DFT results

Task: estimate the DFT-r2SCAN result for Pt segregated at the Σ5 (210)[001] symmetric tilt grain boundary in fcc Cu (one segregated atom for every 0.86 nm² of boundary) (remark: not checked against measurements).
Answer: surface segregation energy from a substitutional site in bulk Cu, solute left at its as-cleaved site (negative if bound) 0.30 eV